First-principles data

r²SCAN on HSE06 geometries gives the Hᵢ-F_O complex in monoclinic ZrO₂ (charge +1, spin 1/2, on the O site with 3 Zr at a mean 2.09 Å, about C1 symmetry, nucleus: Zr with 6 O at 2.11 to 2.21 Å and 1 F at 2.23 Å, with the most spin) (remark: hardly checked against measurements for such a metal; this charge is never the stable one; much of the isotropic part may be the PAW potential's error; the isotropic part is numerically unsure by about 3 MHz; the orbital term is left out, and may be large; the isotropic part lacks core polarization; in a test radical the isotropic part was over 25% off the all-electron value) a ⁹¹Zr Fermi contact term A_iso of 53.9 MHz.